Formula & Space group & Theory & Result & lab value \\
\hline
NaTlCaLu4O8 & P2/c, no. 13 & r²SCAN, for its lowest face & surface energy 0.11 J/m^2; surface ionization energy 5.56 eV & - \\
Hf5Tl2B8 & P-3m1, no. 164 & r²SCAN, for its lowest face & surface energy 0.14 J/m^2; electron work function 4.16 eV & - \\
Zn(NH2)F & Pmm2 & r²SCAN+rVV10, for its lowest face & surface energy 0.22 J/m^2; surface ionization energy 5.67 eV & - \\
LiTaO2 & P6_3/mmc, no. 194 & r²SCAN, for its lowest face & surface energy 1.16 J/m^2; surface ionization energy 1.63 eV & - \\
aluminum diboride & P6/mmm, no. 191 & r²SCAN+rVV10, for its lowest face & surface energy 1.29 J/m^2; electron work function 4.89 eV & - \\
Ac2C2N & C2/m & r²SCAN+rVV10, for its lowest face & surface energy 0.77 J/m^2; electron work function 1.91 eV & - \\
Zr2B2Cl & P6_3/mmc, no. 194 & r²SCAN, for its lowest face & surface energy 0.09 J/m^2; electron work function 4.15 eV & - \\
CsKSe2 & Pmc2_1, no. 26 & r²SCAN+rVV10, for its lowest face & surface energy 0.24 J/m^2 & - \\
rocksalt tantalum carbide & Fm-3m, no. 225 & r²SCAN, for its lowest face & surface energy 1.68 J/m^2; electron work function 3.60 eV & work function 3.7 eV (in vacuum, approximate) \\
cesium thorate & C2/m, no. 12 & r²SCAN+rVV10, for its lowest face & surface energy 0.50 J/m^2; surface ionization energy 3.08 eV & - \\
lead dioxide & P-1, no. 2 & r²SCAN, for its lowest face & surface energy 0.25 J/m^2 & - \\
Rb3Zr2I7 & C2/c, no. 15 & r²SCAN+rVV10, for its lowest face & surface energy 0.10 J/m^2 & - \\
CsPaO3 & Pm-3m & r²SCAN, for its lowest face & surface energy 0.69 J/m^2; surface ionization energy 4.15 eV & - \\
Hf5Ge2B8 & P-6m2, no. 187 & PBEsol, for its lowest face & surface energy 1.37 J/m^2; electron work function 5.26 eV & - \\
Sn4Te3Se & Pm-3m, no. 221 & r²SCAN+rVV10, for its lowest face & surface energy 0.31 J/m^2 & - \\
KCa6O6(O2) & P21/c & r²SCAN, for its lowest face & surface energy 0.13 J/m^2; surface ionization energy 4.76 eV & - \\
rhodium & Amm2, no. 38 & PBEsol, for its lowest face & surface energy 1.35 J/m^2; electron work function 4.86 eV & Rh (phase not stated): work function 4.8 eV (polycrystal, from Richardson plot, thermionic emission) \\
CsCl-type RuSi & Pm-3m & r²SCAN, for its lowest face & surface energy 1.68 J/m^2; electron work function 4.97 eV & - \\
BaNbReO7 & R-3 & r²SCAN, for its lowest face & surface energy 0.17 J/m^2; surface ionization energy 9.56 eV & - \\
Cs2HgBe11NiHf12Te12 & P1, no. 1 & r²SCAN+rVV10, for its lowest face & surface energy 0.23 J/m^2; electron work function 1.90 eV & - \\
Y3ScO6 & R-3, no. 148 & r²SCAN, for its lowest face & surface energy 1.36 J/m^2; surface ionization energy 4.79 eV & - \\
RbTi4TaO2N4 & P6_3/mmc, no. 194 & r²SCAN+rVV10, for its lowest face & surface energy 0.24 J/m^2; electron work function 2.73 eV & - \\
Ti9Si5Te2 & P21/c & r²SCAN, for its lowest face & surface energy 0.27 J/m^2; electron work function 4.05 eV & - \\
Hf5Sn2B8 & P-3m1 & r²SCAN, for its lowest face & surface energy 0.43 J/m^2; electron work function 4.86 eV & - \\
Cs2Mg19Te20 & P-4m2, no. 115 & r²SCAN+rVV10, for its lowest face & surface energy 0.17 J/m^2; surface ionization energy 1.60 eV & - \\
MnAl2Si & P4/nmm & r²SCAN, for its lowest face & surface energy 1.10 J/m^2; electron work function 4.42 eV & - \\
Ti2CN & R-3m, no. 166 & r²SCAN, for its lowest face & surface energy 1.57 J/m^2; electron work function 3.41 eV & - \\
RbNaCa2I6 & R-3, no. 148 & r²SCAN+rVV10, for its lowest face & surface energy 0.12 J/m^2; surface ionization energy 7.33 eV & - \\
LiV6O7 & R-3, no. 148 & r²SCAN, for its lowest face & surface energy 1.31 J/m^2; electron work function 1.85 eV & - \\
ScV3O9 & C2/m & r²SCAN+U, for its lowest face & surface energy 0.54 J/m^2; surface ionization energy 7.48 eV & - \\
Ti8Pt8Ge4Si3Sb & I-4m2 & r²SCAN, for its lowest face & surface energy 1.51 J/m^2 & - \\
NaRhSi & P4/nmm, no. 129 & r²SCAN, for its lowest face & surface energy 0.28 J/m^2; electron work function 2.44 eV & - \\